formula  symmetry  theory  result
tetragonal HO3ScSr2  I4mm  DD-r²SCANH  theoretical smallest direct gap 6.867 eV
CdHfN2  R-3m  r2SCAN  lattice constant a 3.286 angstrom; lattice parameter c 16.27 angstrom; density 10.45 g/cm3; average distance from each atom to its closest neighbor 2.276 angstrom